## tetragonal PtCo2Fe (space group No. 99)
HSEsol results
net moment: 1.9 μB per atom

## tetragonal Al2Ag2La (space group No. 129), (100) slab, 6.6 Å thin film
GAM results
density of states within about 0.2 eV of the Fermi level: 0.880 states/eV per atom

## Ti2VMo2 (space group R-3m), (0001) surface, 13.5 Å film
DFT-HSE06 results
work function: 3.4 eV

## cubic AlCo2Mn (space group No. 225)
r²SCAN+rVV10 results
density of states within about 0.4 eV of the Fermi level: 0.743 states/eV per atom
spin polarisation near the Fermi level: 23.56 %
largest spin moment on one atom: 2.915 μB

## monoclinic SiSn (space group No. 5), (100) slab, H-terminated 13.2 Å slab
vdW-DF3-opt1 results
ionization potential: 4.8 eV

## rhombohedral Zn2Be2MgS5 (space group No. 160)
DFT-PBEsol results
elastic Debye temperature: 412.4 K

## tetragonal RhMoNb14 (space group No. 123), niobium-site tungsten (W_Nb) (site 1 of 5), 1 out of 28
r²SCAN+SOC results
density of states within about 0.4 eV of the Fermi level: 0.993 states/eV per atom

## tetragonal AlIr4 (space group No. 87)
r²SCAN+SOC results
volume: 14 Å³ per atom

## tetragonal Sc4YMg (space group No. 123), (110) slab, 9.4 Å thin film
HSE03 results
density of states within about 0.2 eV of the Fermi level: 1.354 states/eV per atom

## tetragonal Zn3FeSc4 (space group No. 123), (110) slab, 6.8 Å thin film
DFT-r2SCAN results
remark: doubtful
surface energy: 1.4 J/m²

## monoclinic Sn2MgNa6 (space group No. 12)
SOGGA results
computed band gap: 0.0 eV

## tetragonal Pd3Ti (space group No. 139), palladium-site cadmium (Cd_Pd) (site 2 of 2), 1 out of 24
DFT-PBEsol results
density of states within about 0.4 eV of the Fermi level: 0.554 states/eV per atom

## tetragonal Ag8Pt15IrZr8 (space group No. 119)
HSEsol results
density of states within about 0.4 eV of the Fermi level: 0.308 states/eV per atom

## NiHfAs2 (space group Pnma)
SevenNet-0 (machine-learned potential) results
bulk modulus: 118 GPa

## Co3PdNi6 (space group P21/m)
DFT-HSE06 results
net moment: 1.1 μB per atom

## Sn2HfZrS6 (space group Pmc21)
PET-OMAD-S (machine-learned potential) results
volume: 23 Å³ per atom

## tetragonal Rh3Ti5 (space group No. 123)
DFT-r2SCAN results
density of states within about 0.4 eV of the Fermi level: 0.759 states/eV per atom

## orthorhombic aluminum tetraoxycarbide (space group No. 36), carbon-site chlorine (Cl_C), 1 out of 4
WC results
remark: doubtful: it includes the strain energy of another functional's geometry
substitution energy: 2.2 eV

## Fe4Pt4Ni (space group I4/mmm)
DFT-PBEsol results
volume: 13 Å³ per atom

## rhombohedral Ta2NbV2C5 (space group No. 166), carbon-site germanium (Ge_C) (next to 3 Nb and 3 V), 1 out of 20
DFT-HSE06 results
remark: doubtful: the cells may differ in a second way, such as a distortion that only some of them made, so their differences needn't come from the stated change
density of states within about 0.4 eV of the Fermi level: 0.247 states/eV per atom

## Co3Ru2, thin (001)-oriented layer, thickness ≈ 13 Å, indexed as {110} in the underlying cubic cell
vdW-DF-C09 results
work function: 4.5 eV

## orthorhombic Rh5V3 (space group No. 38), neutral vanadium-on-rhodium antisite (site 3 of 3), calculated in a cell of 32 atoms
DFT-r2SCAN results
mean outward shift of the defect site's first shell of neighbours: 0.005 Å
largest shift of a host atom: 0.110 Å

## orthorhombic Ni4Mg3Ca3O12 (space group No. 65)
DFT-r2SCAN results
volume: 11 Å³ per atom

## CaTl2I4 (space group C2/m), (100) surface, 6.5 Å film
DFT-PBEsol results
mean distance to the nearest neighbour: 3.120 Å
distance between the film's outermost nuclei: 4.146 Å
shortest distance between two atoms: 3.051 Å